r²SCAN+rVV10 on rev-vdW-DF2 geometries gives an ordered monolayer of the amine C18H39N (R-NH2 → RNH2*, R = octadecyl) on clean rutile TiO₂ (110) surface (coverage 3.49 molecules nm⁻², 2 per surface cell) (remark: this kind of calculation missed its lab check; sensitive to the slab's thickness; such changes were mostly too negative) a work function shift relative to the uncoated surface, from the vacuum potential step in the absence of band bending of -2.17 eV.